At the r2SCAN meta-GGA level, In substituting for Ca (11-fold site) in Ca3SiO (Imma) (1 in 18) (remark: doubtful) shows a net spin magnetic moment per cell of 0.999 μB.

According to SOGGA, a substitutional W impurity at the Zr site (WZr) in scheelite ZrGeO₄ (sublattice concentration 1/4) (remark: doubtful: the run may have ended in a false, metastable or unconverged electronic or spin state) has a net spin magnetic moment per cell of 1.999 μB and a maximum site-projected spin moment of 1.450 μB.

According to optB88-vdW, a substitutional Se impurity at the Ag site (SeAg) in orthorhombic AgCNS (sublattice concentration 1/8) has a net spin magnetic moment per cell of 0.998 μB and a maximum site-projected spin moment of 0.262 μB.

According to AM05, a neutral vacant Al site (VAl) in Cu₂InAlO₄ (Pmma) (calculated in a cell of 32 atoms) has a net spin magnetic moment per cell of 2.998 μB and a maximum site-projected spin moment of 0.314 μB.

According to TM, a neutral vacant O site (VO) (site 4 of 4) in K₂Cr₂O₇ (C2/c) (calculated in a cell of 44 atoms) (remark: doubtful: the run may have ended in a false, metastable or unconverged electronic or spin state) has a net spin magnetic moment per cell of 0.000 μB and a maximum site-projected spin moment of 0.060 μB.

According to AM05+U, a substitutional Au impurity at the Si site (AuSi) in Mg₂SiO₄ (Fd3̄m) (sublattice concentration 1/8) has a net spin magnetic moment per cell of 3 μB and a maximum site-projected spin moment of 1.064 μB.

At the DFT (PBEsol) level, a substitutional Au impurity at the Zn site (AuZn) (site 2 of 2) in Mg₄Zn₃O₇ (R3̄m) (11.1% Au doping) shows a net spin magnetic moment per cell of 1 μB and a maximum site-projected spin moment of 0.434 μB.

According to r2SCAN+D3(BJ)-ATM, a substitutional Se impurity at the F site (SeF) (site 2 of 3) in BaBOF₃ (P2₁/c) (sublattice concentration 1/24) (remark: doubtful: the cell isn't fully relaxed) has a net spin magnetic moment per cell of 1 μB and a maximum site-projected spin moment of 0.740 μB.

At the PBEsol+U level, a substitutional S impurity at the Se site (SSe) in NpOSe (P4/nmm) (sublattice concentration 1/8) shows a net spin magnetic moment per cell of 24.83 μB and a maximum site-projected spin moment of 2.998 μB.

At the r2SCAN meta-GGA level, a substitutional Mn impurity at the Cd site (MnCd) in cinnabar-type CdTe (P3₁21) (sublattice concentration 1/12) shows a net spin magnetic moment per cell of 5 μB and a maximum site-projected spin moment of 4.551 μB.

At the r2SCAN meta-GGA level, a substitutional N impurity at the O site (NO) (site 2 of 2) in LiC₂HO₂ (P1̄) (sublattice concentration 1/16) shows a net spin magnetic moment per cell of 1 μB and a maximum site-projected spin moment of 0.472 μB.

At the r2SCAN+rVV10 level, a substitutional Mo impurity at the Zn site (MoZn) in B4 ZnO (sublattice concentration 1/18) (remark: doubtful) shows a net spin magnetic moment per cell of 2 μB.

At the r2SCAN meta-GGA level, Au substituting for Zn in Ba2ZnAs2 (C2/c) (1 in 6) (remark: doubtful: the moment doesn't fit the electron count, so bands are partly filled on this k-mesh) shows a net spin magnetic moment per cell of 0.515 μB and a maximum site-projected spin moment of 0.031 μB.

At the DFT (PBEsol) level, Fe substituting for Ru in Sr3CoRuO6 (R-3c) (1 in 4) (remark: doubtful: the moment doesn't fit the electron count, so bands are partly filled on this k-mesh) shows a net spin magnetic moment per cell of 16.57 μB and a maximum site-projected spin moment of 2.574 μB.

According to r2SCAN+D3(BJ)-ATM, a neutral vacant Mg site (VMg) in MgCdZn₂O₄ (Pmm2) (calculated in a cell of 32 atoms) has a net spin magnetic moment per cell of 2 μB and a maximum site-projected spin moment of 0.381 μB.

According to PBEsol+D3(BJ), a neutral vacant Mg site (VMg) in RbKMgH₄ (I4mm) (calculated in a cell of 63 atoms) has a net spin magnetic moment per cell of 1.992 μB and a maximum site-projected spin moment of 0.066 μB.

According to DFT (PBEsol), a substitutional Hf impurity at the Cd site (HfCd) in hawleyite (CdS) (sublattice concentration 1/16) (remark: doubtful: the moment doesn't fit the electron count, so bands are partly filled on this k-mesh) has a net spin magnetic moment per cell of 0.637 μB and a maximum site-projected spin moment of 0.233 μB.

According to r2SCAN meta-GGA, a substitutional vanadium impurity at the Ti site in K₂CdTiO₄ (I4̄) (sublattice concentration 1/4) has a net spin magnetic moment per cell of 1 μB and a maximum site-projected spin moment of 0.890 μB.

At the mTASK level, Rh substituting for Zn in ZnAl2O4 spinel (Fd-3m) (1 in 8) shows a net spin magnetic moment per cell of 3 μB and a maximum site-projected spin moment of 2.314 μB.

According to mBEEF, a substitutional Hg impurity at the Al site (HgAl) in Sc₃InAl₂N₆ (Pmmm) (sublattice concentration 1/8) (remark: doubtful) has a net spin magnetic moment per cell of 0.950 μB.

At the MS0 level, Mn substituting for Ga in zinc-blende GaSb (F-43m) (1 in 16) (remark: doubtful) shows a net spin magnetic moment per cell of 4 μB.

According to mBEEF, a neutral vacant vanadium site (Va(V)) in alpha-Li₇VN₄ (calculated in a cell of 48 atoms) has a net spin magnetic moment per cell of 5 μB and a maximum site-projected spin moment of 0.666 μB.

According to r2SCAN+rVV10, a substitutional Bi impurity at the Si site (BiSi) in CuSiO₃ (Pmma) (sublattice concentration 1/6) (remark: not the ground state; doubtful: two programs disagree under rVV10) has a net spin magnetic moment per cell of 5 μB.

According to r2SCAN+rVV10, a substitutional Rb impurity at the Ba site (RbBa) (6-fold site) in Ba₃MoO₆ (P2₁/c) (sublattice concentration 1/12) has a net spin magnetic moment per cell of 1 μB and a maximum site-projected spin moment of 0.381 μB.